Computed values

Task: estimate the r2SCAN+SOC result for Ag_Au in alpha-TiAu (x_Ag = 6.25%).
Answer: D(E) averaged from about 0.4 eV below to about 0.4 eV above EF 0.536 states/eV per atom

Q: What does BEEF-vdW give for a neutral O interstitial in Y6In2O [Fm-3m] (36-atom cell)?
A: The D(E) averaged from about 0.4 eV below to about 0.4 eV above EF is 0.841 states/eV per atom.

Q: What does SCAN+rVV10 give for Y_i (q = 0) in Mg3Y3PdAuCu [P3] (27-atom simulation cell) (remark: doubtful: a label or description may not fit the structure that was computed)?
A: The D(E) averaged from about 0.4 eV below to about 0.4 eV above EF is 0.653 states/eV per atom.

Q: What does SOGGA11 give for Al_Rh (q = 0) in RhCo3Al4 [P4/mmm] (32-atom simulation cell) (remark: doubtful)?
A: The D(E) averaged from about 0.4 eV below to about 0.4 eV above EF is 0.530 states/eV per atom and the cell spin magnetic moment is 0.072 μ_B.

Task: estimate the r2SCAN+SOC result for V_Au (q = 0) in Sc4AuAg2In [R-3m] (32-atom simulation cell).
Answer: D(E) averaged from about 0.4 eV below to about 0.4 eV above EF 0.809 states/eV per atom

Q: What does DFT-PBEsol give for a neutral Pd-on-Sn antisite in BaPd4SnP2 [P4/mmm] (32-atom cell)?
A: The D(E) averaged from about 0.4 eV below to about 0.4 eV above EF is 0.595 states/eV per atom.

Task: estimate the DFT-HSE06 result for V_Ru (q = 0) (4-fold site) in CaRu6P4 [P-6m2] (33-atom simulation cell).
Answer: D(E) averaged from about 0.4 eV below to about 0.4 eV above EF 0.348 states/eV per atom

Q: What does DFT-PBEsol give for V_Mg (q = 0) in MgAuSb [I-4m2] (biaxially strained by -2% in the (001) plane, cell of 24 atoms)?
A: The D(E) averaged from about 0.4 eV below to about 0.4 eV above EF is 0.176 states/eV per atom.

Task: estimate the DFT-r2SCAN result for Zr_Ti in orthorhombic LaTiO3 (1 out of 8) (remark: doubtful: the cells may be in different spin or electronic states, so their differences needn't come from the stated change).
Answer: D(E) averaged from about 0.4 eV below to about 0.4 eV above EF 0.488 states/eV per atom

Task: estimate the DFT-PBEsol result for a neutral H interstitial in IrCo6Ni [P-6m2] (24-atom cell).
Answer: D(E) averaged from about 0.4 eV below to about 0.4 eV above EF 1.053 states/eV per atom, spin polarization around the Fermi energy -24.83 %, cell spin magnetic moment 31.04 μ_B and largest single-site spin moment (m_max) 1.633 μ_B

Q: What does DFT-PBEsol give for CrMnRuSb [F-43m] (remark: doubtful)?
A: The D(E) averaged from about 0.4 eV below to about 0.4 eV above EF is 0.526 states/eV per atom, the spin polarization around the Fermi energy is 72.75 % and the largest single-site spin moment (m_max) is 3.196 μ_B.

Q: What does DFT-HSE06 give for Li_Co in Ta2Co [I4/mcm] (1 out of 8)?
A: The D(E) averaged from about 0.4 eV below to about 0.4 eV above EF is 0.667 states/eV per atom.